DFT results

YCo2Al10 in Cmcm was studied in r²SCAN, where its width of the hyperbolic frequency range equals 0.00 eV and its avg. Im ε_inter for λ from 800 to 2500 nm equals 50. Within r2SCAN+U, burnsite (KCu7CdO2(SeO3)2Cl9) is found to have a total magnetic moment per atom of 0.00 μ_B/atom. La4BiPS2 in P2/m was studied in r2SCAN+rVV10, where its interband contribution to ε2 at 0.5 eV equals 20, its interband contribution to ε2 at 0.75 eV equals 9.3, its interband contribution to ε2 at 1 eV equals 5.6, its interband contribution to ε2 at 1.25 eV equals 3.4, its interband contribution to ε2 at 1.5 eV equals 2.5 and its interband contribution to ε2 at 2 eV equals 4.3. C6H13Cl2NO in P-1 was studied in r2SCAN+rVV10, where its carbon 2p occupation number per atom equals 2.8, its DOS-weighted average of E − E_VBM over occupied C 2p states equals -5.16 eV, its hydrogen 1s occupation number per atom equals 0.7, its DOS-weighted average of E − E_VBM over occupied H 1s states equals -5.26 eV, its oxygen 2p occupation number per atom equals 4.5 and its DOS-weighted average of E − E_VBM over occupied O 2p states equals -3.46 eV. Within r2SCAN+U, MgV2O4 in P1 is found to have a hole mass 5° off the bc-plane normal of 5.4 mₑ and a mh* (5° from b) of 10 mₑ. The 121Sb Mössbauer effect in Y6BiSb2Se3 in C2/m was studied in r2SCAN+rVV10, where its δIS (Sb, rel. to InSb) equals 1.69 mm/s, its e²qQ for Sb equals -1.05 mm/s, its Sb-site Vzz equals 2.39 ×10²¹ V/m² and its EFG asymmetry parameter η at the Sb site equals 0.00. Within r²SCAN, SmSF in P4/nmm is found to have a mean Bader basin volume V_Bader of Sm of 15.7 Å^3, a mean Bader basin volume V_Bader of S of 24.5 Å^3 and a mean Bader basin volume V_Bader of F of 11.5 Å^3. CsScP2S7 in C2 was studied in r2SCAN+rVV10, where its Pugh's ductility index (B/G) equals 1.83, its longitudinal sound velocity vL equals 3.52 km s⁻¹, its vt equals 1.98 km s⁻¹, its average speed of sound equals 2.20 km s⁻¹, its TD equals 222 K and its minimum lattice thermal conductivity κ_min equals 0.48 W/(m K). Within r2SCAN+U, Co2P5O16 in P2/c is found to have a spin splitting between the valence band edges of 0.02 eV and an opposite-spin conduction band edge above the CBM of 2.42 eV. Sc3AsTe2 in C2/m was studied in r²SCAN, where its real part of the dielectric function at 633 nm equals 5.1 and its imaginary part of the relative permittivity at 633 nm equals 5.7. Sr3Zn2Bi4 in C2/m was studied in r2SCAN+rVV10, where its interband contribution to ε2 at 0.5 eV equals 5.0, its interband contribution to ε2 at 0.75 eV equals 4.4, its interband contribution to ε2 at 1 eV equals 4.6, its interband contribution to ε2 at 1.25 eV equals 4.4, its interband contribution to ε2 at 1.5 eV equals 4.9 and its interband contribution to ε2 at 2 eV equals 13. Within r²SCAN, ZrTi5N4 in C2/m is found to have a product of resistivity and electron mean free path along the least favourable axis of 22.1 ×10⁻¹⁶ Ω m². Within r²SCAN, Pd6BP in R-3 is found to have an unscreened intraband plasma energy of 3.36 eV, a minimum Drude plasma frequency over polarization directions of 3.29 eV, a plasmonic FOM (−Re ε/Im ε) at 633 nm of 0.13, a solar-weighted absorptance of an optically thick sample of 44 %, a luminous transmittance T_lum for a 10 nm thin film of 30 % and a width of the hyperbolic frequency range of 0.00 eV. Ta2VF12 in P-1 was studied in r2SCAN+U+rVV10, where its spin splitting between the valence band edges equals 5.02 eV and its opposite-spin conduction band edge above the CBM equals 0.02 eV. Within r²SCAN, Hf3GaCN in P-3m1 is found to have an absorption cross section per unit volume of a small sphere in water from 400 to 700 nm of 16 μm²/μm³ and an absorption cross section per unit volume of a small sphere in water from 700 to 1350 nm of 5.4 μm²/μm³. Within HSE, LaPd2O4 in I41/a is found to have a calculated band-gap energy of 0.00 eV.